Simulation summary

Crystal  Symmetry  Case  measured  Functional  Remark  Result
Zr3GeO8  Pmmm  +3% uniaxial strain along [010]  -  PBE  -  m_e* 0.33 mₑ
Rb2CdSeSO6  R-3m, rhombohedral  -  -  r2SCAN  -  enthalpy of formation -1.5 eV per atom
Ti4NbN5  R-3m, rhombohedral  -  -  PET-OMat-S (machine-learned potential)  without LO-TO splitting  highest-frequency Γ mode without LO–TO splitting 573 cm-1
rhombohedral CdSnO3  -  uniaxial [0001] strain of +3%  unstrained CdSnO3 (ilmenite, R-3): band gap 3.07 eV  PBE0@PBE  -  calculated E_gap 3.5 eV